DFT results

Task: estimate the r2SCAN+rVV10 result for NaTl2US4 (P2/m).
Answer: magnetic moment 0.00 μB/atom

Task: estimate the r²SCAN result for LaPt<sub>3</sub>Sn (P4mm, No. 99) (remark: metallic, and in good metals electrons carry most of the heat).
Answer: bulk over shear modulus 2.52, longitudinal sound speed 3.71 km/s, transverse sound speed 1.89 km/s, mean sound speed 2.12 km/s, Debye temperature 227 K and minimum lattice thermal conductivity 0.54 W/(m K)

Task: estimate the r²SCAN result for KTlAgF6 (C2).
Answer: formation energy -1.99 eV/atom

Q: What does r²SCAN give for CaAg<sub>2</sub>Au<sub>4</sub>Ge (R-3m, No. 166)?
A: The states at the Fermi level per eV per atom of its element (Ca 3d) is 0.33, the states at the Fermi level per eV per atom of its element (Ag 4d) is 0.043, the states at the Fermi level per eV per atom of its element (Au 5d) is 0.050, the states at the Fermi level per eV per atom of its element (Ge 4s) is 0.062 and the states at the Fermi level per eV per atom of its element (Ge 4p) is 0.28.